Crystal, Space group, Theory, Volume per atom [Å³ per atom]
La2Pt3Si, Pmm2, DFT (PBEsol), 21.6